Calculated properties

We ran RPBE ΔSCF on r2SCAN+rVV10 geometries on a surface Mo atom (bonded to 2 O and 10 Mo, and to Cl of the adsorbate; 1.1 Å below the adsorbate-free surface's top heavy atom; one of 2 alike) beside reacted MoCl5 (split into Cl4Mo (on Mo and O) and Cl (on Mo)) on Mo(110)-(2×1) with 0.5 ML of O in threefold hollow sites (adsorbed at an areal density of 0.89/nm²) (remark: its lab check passed, but had no case like this; other products may be lower) and found that its core-level Mo 3d5/2 binding energy (from the Fermi level, calibrated to one measured line) is 228.20 eV and its core-level Mo 3d5/2 binding-energy shift (relative to the substrate's own line) is 0.30 eV.